Simulation summary

crystal, symmetry, case, functional, average distance between the defect Be atom and 3 neighboring N atoms [Å]
wurtzite GaN, P63mc, "As on N's site next to interstitial Be, charge +2, Cs symmetry", HSE06 at r2SCAN's lattice, 1.708